monoclinic CuCaP2O7 (P21/c, No. 14) by RPBE → lattice constant a 5.400 Å, b-axis length 8.262 Å, c-axis length 13.689 Å, ∠(a, c) 110.60 deg
pyrite-type MnSe2 (Pa-3), on the r2SCAN structure by PBE0 → calculated energy band gap 2.29 eV